| crystal | symmetry | method | result |
|---|---|---|---|
| Ba2MnTaO6 | Pnma | r2SCAN+U | hole effective mass along [001] 1.1 m_e; mh* along a 1.1 m_e; hole effective mass along the b axis 1.6 m_e |
| Rb3Y2ScSe6 | #12 | r2SCAN+rVV10 | mh* along a 0.50 m_e; hole effective mass along the b axis 0.51 m_e; hole effective mass mh* normal to the (001) plane 3.8 m_e |
| CsSrAsCl6 | #149 | r2SCAN+rVV10 | hole eff. mass (ab plane) 24 m_e; hole effective mass along [001] 8.3 m_e |
| PaOBr | C2/m | r2SCAN+rVV10 | hole effective mass along the b axis 8.0 m_e; mh* along a 10 m_e |
| MgZnO2 | #166 | DFT-r2SCAN | hole eff. mass (ab plane) 2.5 m_e; hole effective mass along [001] 1.9 m_e |
| K4Er3TmTe8 | #166 | r2SCAN+rVV10 | hole eff. mass (ab plane) 0.36 m_e; hole effective mass along [001] 2.3 m_e |
| Cs2BaPu3O12 | #2 | DFT-r2SCAN | hole effective mass mh* at 11° to the [1−10] axis 7.9 m_e; hole effective mass mh* at 16° to the [11−1] axis 30 m_e |
| Li5Fe3O2F10 | #1 | r2SCAN+U | hole effective mass at 7° from the a axis 1.5 m_e; effective hole mass at 20 degrees from the direction perpendicular to the a–c plane 5.5 m_e |
| C20H12ClO2PS | P-1 | r2SCAN+rVV10 | hole effective mass mh* at 9° to the [10−1] axis 12 m_e; hole effective mass mh* at 5° to the [1−11] axis 49 m_e |
| Na2Bi(CO3)(PO4) | #11 | DFT-r2SCAN | hole effective mass along the b axis 0.46 m_e; hole effective mass at 2° from the a axis 6.2 m_e; valence-band hole effective mass at an angle of 2° to the reciprocal axis c* 30 m_e |
| Li2Fe2TiO5 | #1 | r2SCAN+U | mh* along [1−10] 18 m_e |
| NiRe2O8·4H2O | P-1 | r2SCAN+U+rVV10 | hole effective mass along the b axis 4.9 m_e |